Computed values

- cubic InP (space group #216), Se_P at the In core of the 30° Shockley partial dislocation, Burgers vector 1/6⟨112⟩, line along ⟨110⟩, glide plane (111), core structure: glide set, with its core atoms paired along the line, one defect per 16.7 Å of line: HSE06 on r2SCAN geometries (remark: the same calculation in r2SCAN missed its lab check in Si; includes the potential of a charged line, which depends on the cell) defect–dislocation binding energy for q = +1, positive for attraction 0.29 eV
- amorphous phase of In-Ga-Zn-O with 1:3:6 cation stoichiometry, O atom (neighbours Ga at 1.91 Å (which has 4 O), Zn at 1.92 Å (3 O), Zn at 2.07 Å (4 O), Zn at 2.39 Å (5 O); 2.42 Å from the defect) at an O vacancy holding one H (charge +1; as H on metal; the missing O was bonded to 1 Ga and 3 Zn; nearest metals Ga at 1.7 Å, Zn at 2.0 Å, Zn at 2.1 Å, Zn at 2.6 Å and Zn at 3.4 Å): DFT (r2SCAN) (remark: such values missed their lab check; a learned potential made the glass) ¹⁷O QCC (C_Q) 4.37 MHz, η_Q 0.64
- tetragonal ordered AlSb0.5As0.5 (space group #115), point defect Hf_{Al}, an ordered alloy: DD-RSH-CAM (remark: this method missed its lab check on levels) 300 K emission peak width (FWHM) for capture of a VBM hole by the 0 charge state 0.22 eV
- hexagonal GaN, V_{N}-In_{Ga} associate, charge +2, spin 1/2, about Cs symmetry, nucleus: Ga with 4 N at 1.92 to 1.99 Å, 6.33 Å from the atom with the most spin, mean of 2 alike: DD-PBE0 on HSE06 geometries (remark: rough, as it's sensitive to the k-mesh; the isotropic part lacks core polarization) A_iso(⁶⁹Ga) 16.1 MHz, dipolar hyperfine coupling T(⁶⁹Ga) (A∥ = A_iso + 2T) 1.01 MHz
- Co_5 on single-layer MoTe2, lowest form found, unreacted with the surface: r2SCAN+rVV10 (remark: this method missed its lab check; an atom lies within the surface; rests on an intact structure that is metastable against reacting with the surface) binding energy per atom relative to free atoms (positive = bound) 2.89 eV
- reaction Pt(CO)* → Pt* + CO* on Si-terminated PtSi(011) (axes b < a < c) precovered with 5.1 Cl per nm², 1.58 nm² cell: r2SCAN+rVV10//rev-vdW-DF2 (remark: the same calculation in rev-vdW-DF2 missed its lab check on clean surfaces' barriers; the surface itself rearranges) activation energy from the adsorbed reactant 1.50 eV, E_a of the reverse step, with the products adsorbed apart as the reference 0.07 eV, ΔE_TS relative to the clean surface (gas-phase reference for both) 0.67 eV
- glassy LaAlO3, reaction Al-O + H2S → Al-SH + H-O of one molecule with one Al-O bond, at one 1.73 Å bond picked for a low transition state, with the attacked Al bonded to 4 O, and the leaving O to 2 Al and 1 La at angles of 114° and 138° to the bond, at the transition state: r2SCAN+rVV10 (remark: a learned potential made the glass; other bonds change too; the attacked bond doesn't fully break) net Bader charge of the aluminum atom under attack 2.49 e, net atomic charge of the leaving O from Bader analysis -1.61 e, Bader charge of the sulfur from the molecule -0.10 e, transferred-H Bader charge 0.09 e
- Ti adatom on bare GaAs(110): HSE06+D3(BJ)//r2SCAN+rVV10 (remark: the same calculation in r2SCAN+rVV10 missed its lab check on metal adatoms; the adatom is metastable, as it's lower once it enters or rearranges the surface; it lies within the top layers, so is no ordinary adatom; functionals disagree on its spin) adsorption energy relative to the free atom (negative = bound) -3.627 eV
- amorphous InGaZnO4 with 6.9 OH/nm², band of the bend of OH bonded to two Zn (one mode per cell) at the reacting site after the step O-H* + WF6 → O-WF5* + HF, 1.2 nm² cell: DFT (PBEsol) (remark: such values missed their lab check in r2SCAN+rVV10; one small patch, and a learned potential made the glass; the product may have lower forms) harmonic wavenumber 883 cm^-1
- rutile GeO2, clean (110) surface, ordered monolayer of the amine C8H19N (R-NH2 → RNH2*, R = octyl), 2.8 molecules per nm², 1 per cell: optB88-vdW on rev-vdW-DF2 geometries (remark: this kind of calculation missed its lab check; sensitive to the slab's thickness; such changes were mostly too negative) work function change upon coating (vacuum level shift, no band bending) -2.78 eV
- cubic ZrN (space group #225), point defect Cd_{N}: DFT (r2SCAN) (remark: not checked against measurements) solution energy of Cd relative to bulk Cd and N2 9.86 eV
- low-cristobalite SiO2(101) (single-silanol coverage: 4.9 nm⁻²), band of the Si-O stretch of OH bonded to Si (mixed with the motion of the slab's own bonds; 2 modes per cell) at the reacting site after the step O-HfI3* + H2O → O-HfI2(OH)* + HI (earlier: HfI4 binds at O-H and loses I as HI), 1.6 nm² cell: rev-vdW-DF2 (remark: not checked against measurements; the product may have lower forms) I_IR per cell (E ⊥ surface) 9.0 km/mol
- reaction Al(C2H5)3Cl* + TiCpCl2* → Ti(C2H5)CpCl2* + Al(C2H5)2Cl* on Al-terminated Al3Ti(110): harmonic transition-state theory on rev-vdW-DF2 (remark: this method missed its lab check on barriers; a bond is so stretched that an adsorbate may be little more than its pieces; only an estimate, as no saddle converged) log10 of the reverse reaction rate per site in s⁻¹ at unit coverages and 300 °C -0.1
- germanium dangling bond with two Ge neighbors and one O neighbor, near the interface between Ge(001) and GeO2, 0.9 Å into the Ge from interface 1, total charge 0, reaction: Ge-H + NH3 → Ge-NH2 + H2: hybrid DFT (HSE06) (remark: one path at one site in one model; the bonds that change differ from those named; an end point may not be fully relaxed; may include a change elsewhere in the stack; the path dips below its start; not checked against measurements) initial state (IS) energy with the noninteracting neutral passivated defect and NH3 gas molecule as the reference 0.73 eV
- an extra Ti atom in fluorosilicate glass (SiOF) with 7% F, charge 0, mean over cells' lowest sites: PBEsol on r2SCAN geometries (remark: not checked against measurements; the glass is a bond-switching model) heat of solution relative to bulk Ti 2.69 eV, incorporation energy relative to an isolated Ti atom -3.13 eV
- gaseous MoMe(CO)3, name: tricarbonyl(methyl)molybdenum: binary-encounter-Bethe (BEB) theory on G0W0 levels//ωB97X-D3(BJ) (remark: not checked against measurements) peak electron-impact TICS 18.5 Å², electron ionization (EI) cross-section peak energy 80 eV
- POF3/Rh(100): detailed balance with unit sticking on r2SCAN+rVV10//rev-vdW-DF2 (remark: the same calculation in rev-vdW-DF2 missed its lab check on binding energies) log10 of the desorption rate constant in s⁻¹ at 200 °C 5.8, log10 of the desorption rate constant in s⁻¹ at 300 °C 7.7, log10 of the desorption rate constant in s⁻¹ at 400 °C 8.9
- SiHCl3* → SiCl3* + H* on Si-terminated C54-TiSi2(111) with 5.9 I/nm² preadsorbed, 1.36 nm² cell: harmonic transition-state theory on RPBE//rev-vdW-DF2 (remark: the layer has a lower arrangement that the search missed; the barrier may be too high, as the path starts above the reactants' lowest state; the surface itself rearranges; the layer rearranges into a higher form than its reference, and a lower one may exist; may be too fast, as any rise to the separated fragments isn't counted; the reactant is unbound in this method, so this means little) log10(k_f/s⁻¹) at 200 °C -15.9, log10(k_f/s⁻¹) at 300 °C -11.2, log10(k_f/s⁻¹) at 400 °C -7.9
- interstitial H near the interface of amorphous Al2O3 on SnO(001), 0.2 Å into the SnO from interface 1, bonded to 1 O at charge +1, bonded to 1 Sn at charge -1: HSE06+D3(BJ) (remark: one site in one model) integrated spin density in charge state +1 0.00 μB, nearest-neighbor distance of the H atom, to O, charge state +1 0.978 Å, partial charge of the hydrogen atom from intrinsic atomic orbitals, charge state +1 0.38 e
- cubic RhAl (space group #221), vacancy-mediated migration of Ni, on Al's site, paired with a vacancy of Al: PBEsol on r2SCAN geometries (remark: not checked against measurements) impurity–vacancy binding energy (positive if attractive) -0.17 eV
- diamond-cubic Ge (space group #227), point defect Pt_{Ge}, at the measured lattice, charge -1, spin 1/2, about Cs symmetry, nucleus: Ge with 1 Pt at 2.37 Å and 3 Ge at 2.40 to 2.49 Å, 2.37 Å from the atom with the most spin: DD-PBE0 on HSE06 geometries (remark: sensitive to the k-mesh; rough, as it's sensitive to the k-mesh; the isotropic part lacks core polarization) isotropic ⁷³Ge hyperfine constant 5.08 MHz, uniaxial part (A∥ − A_iso)/2 of the Ge-73 hyperfine tensor 0.22 MHz
- 2H-WSe2 (P63/mmc) with Te on 2.08% of the Se sites (6.7×10²⁰ cm⁻³), bulk layered crystal, periodic array of neutral dopants, at the undoped r2SCAN+rVV10 lattice, no spin-orbit coupling: TASK on r2SCAN+rVV10 geometries (remark: not checked against measurements) energy shift of the top of the valence band on doping, with the cores of the host atoms lined up 0.003 eV, valence-band-edge spectral weight after doping 100 %, Te share of the VB edge 0.6 %, CBM shift upon doping, with host-core alignment -0.016 eV, CBM spectral weight 99 %, CBM weight on Te 1.3 %
- bare Al(111), ordered monolayer of the carboxylic acid C7H6O2 (R-COOH → RCOO* + ½ H2, R = phenyl), 4.84 molecules per nm², 2 per cell: BEEF-vdW on rev-vdW-DF2 geometries (remark: this kind of calculation missed its lab check; such changes were mostly too negative; a thicker slab binds a little more weakly) ΔWF upon coating -1.64 eV
- (11-21) symmetric tilt grain boundary about [1-100] in h.c.p. Ti, pulled along its normal at 0 K with the lateral lattice held, 36-site bicrystal 5.1 Å across at its narrowest with boundaries 13 Å apart, 520 eV cutoff, strain counted from the clean bicrystal's length, tension positive: DFT (PBEsol) (remark: a lower structure of the boundary may exist; the cell's two boundaries interact; not fully relaxed; a rearranged structure's, as it has already given way in part) axial stress at an applied strain of 34.5% 12.8 GPa, axial stress at an applied strain of 36% 13.1 GPa